First-principles data

Q: What does DFT-HSE06 give for a neutral nickel vacancy defect in Mg2Ni3B (R-3m) (supercell size: 24 atoms)?
A: The average DOS within approximately ±0.4 eV of the Fermi level is 0.348 states/eV per atom.

Q: What does DFT-PBEsol give for ordered Cs0.75Rb0.25F2 (Immm)?
A: The average DOS within approximately ±0.4 eV of the Fermi level is 0.537 states/eV per atom, the G_Hill is 13.81 GPa, the Young's modulus (Voigt–Reuss–Hill average) is 34.33 GPa, the ΔE_mix vs. I4/mmm CsF2 and I4/mmm RbF2 is 2.766 meV per atom, the νH is 0.243 and the longitudinal wave velocity of the polycrystalline aggregate is 3.033 km s⁻¹.

Q: What does r2SCAN+D3(BJ)-ATM give for Cd substituting for Pd in CaPd4Sn2 (I4/mcm) (1 in 16)?
A: The average DOS within approximately ±0.4 eV of the Fermi level is 0.391 states/eV per atom.

Q: What does HSE12s give for a neutral C-on-Si antisite (next to 1 C) in SnSi4C2Ge3 (Cm) (30-atom cell)?
A: The average DOS within approximately ±0.4 eV of the Fermi level is 0.096 states/eV per atom.

Task: estimate the DFT-PBEsol result for cobalt substituting for iron (12-fold site) in Fe5Al8 (I-43m) (on 1 of 10 sublattice sites).
Answer: average DOS within approximately ±0.4 eV of the Fermi level 0.552 states/eV per atom, near-EF spin polarization -47.72 %, net μ_spin per cell 13.28 μB and maximum atom-resolved spin moment 1.824 μB

Q: What does HLE17 give for a neutral Fe vacancy (next to 6 Fe, 4 Ti and 4 Zr) in ZrTi2Fe3 (P4/mmm) (54-atom cell) (remark: doubtful)?
A: The average DOS within approximately ±0.4 eV of the Fermi level is 0.612 states/eV per atom.

Q: What does DFT (LDA) give for Pt2Ge (P31m)?
A: The average DOS within approximately ±0.4 eV of the Fermi level is 0.255 states/eV per atom.

Q: What does DFT-r2SCAN give for Pt2NiCuAl2 (R3m)?
A: The average DOS within approximately ±0.4 eV of the Fermi level is 0.502 states/eV per atom.

Q: What does DFT-HSE06 give for a (001)-oriented surface of TiAs (P213) (12.5 Å thin film)?
A: The average DOS within approximately ±0.4 eV of the Fermi level is 0.381 states/eV per atom.

Q: What does DFT-PBEsol give for NiMn2Te4 (I41/amd)?
A: The average DOS within approximately ±0.4 eV of the Fermi level is 0.647 states/eV per atom, the near-EF spin polarization is -22.05 % and the maximum atom-resolved spin moment is 2.738 μB.

Q: What does HSEsol give for fluorine substituting for oxygen in Ba2LaIrO6 (R-3) (on 1 of 18 sublattice sites)?
A: The average DOS within approximately ±0.4 eV of the Fermi level is 0.024 states/eV per atom, the near-EF spin polarization is -82.44 %, the net μ_spin per cell is 5 μB and the maximum atom-resolved spin moment is 1.020 μB.

Q: What does DFT-HSE06 give for zinc substituting for aluminum (11-fold site) in ZrPdAl5 (P4/mmm) (on 1 of 20 sublattice sites)?
A: The average DOS within approximately ±0.4 eV of the Fermi level is 0.299 states/eV per atom.

Q: What does MS-B86bl give for Ga substituting for Al (site 2 of 3) in TaIr4Al5 (P4/mmm) (1 in 20)?
A: The average DOS within approximately ±0.4 eV of the Fermi level is 0.265 states/eV per atom.

Q: What does DFT-PBEsol give for cadmium substituting for silver in SrAgCuSi2 (I-4m2) (on 1 of 5 sublattice sites)?
A: The average DOS within approximately ±0.4 eV of the Fermi level is 0.301 states/eV per atom.

Q: What does DFT-HSE06 give for SrYAu2Al2 (Pmn21)?
A: The average DOS within approximately ±0.4 eV of the Fermi level is 0.417 states/eV per atom.

Q: What does DFT (LDA) give for ordered Zr0.25Ti0.75Se2 (P-3m1)?
A: The average DOS within approximately ±0.4 eV of the Fermi level is 0.350 states/eV per atom.

Task: estimate the DFT-r2SCAN result for Zr2TiSe3Te3 (P3m1) (remark: doubtful: the average over energy may be far from the value at the Fermi level itself, and can even change the other way).
Answer: average DOS within approximately ±0.4 eV of the Fermi level 0.264 states/eV per atom

Task: estimate the r2SCAN+D3(BJ)-ATM result for aluminum substituting for germanium in La2Rh3Ge (P63/mmc) (on 1 of 6 sublattice sites).
Answer: average DOS within approximately ±0.4 eV of the Fermi level 0.610 states/eV per atom

Q: What does r2SCAN+SOC give for the neutral molybdenum self-interstitial in Ta2VMoC2 (P3m1) (supercell size: 24 atoms)?
A: The average DOS within approximately ±0.4 eV of the Fermi level is 0.436 states/eV per atom.

Q: What does DFT-r2SCAN give for a neutral titanium vacancy defect in Ti2Ir2Sn (P4/mbm) (supercell size: 30 atoms)?
A: The average DOS within approximately ±0.4 eV of the Fermi level is 0.526 states/eV per atom.

Task: estimate the DFT (LDA) result for MgLaPt4Al2 (R-3m).
Answer: average DOS within approximately ±0.4 eV of the Fermi level 0.371 states/eV per atom

Q: What does DFT-HSE06 give for sulfur substituting for tellurium in CuSbTe (P213) (on 1 of 8 sublattice sites)?
A: The average DOS within approximately ±0.4 eV of the Fermi level is 0.433 states/eV per atom.

Task: estimate the MS-PBEl result for vanadium substituting for germanium in A15 Nb3Ge (Pm-3n) (on 1 of 8 sublattice sites).
Answer: average DOS within approximately ±0.4 eV of the Fermi level 0.974 states/eV per atom

Task: estimate the DFT-HSE06 result for Hf substituting for Ta (14-fold site) in Ta5Al3 (Fmmm) (1 in 20).
Answer: average DOS within approximately ±0.4 eV of the Fermi level 0.390 states/eV per atom